DFT results

Q: What does r2SCAN give for LaScO3 (P3m1) (remark: doubtful: it includes the strain energy of another functional's geometry)?
A: The formation energy is -3.59 eV per atom.